PET-OMat-S (machine-learned potential) predicts that tetragonal PtPd3Ni4 (space group I4/mmm, tetragonal) has a softest optical mode frequency at q = 0 (negative if unstable) of 94.93 cm-1.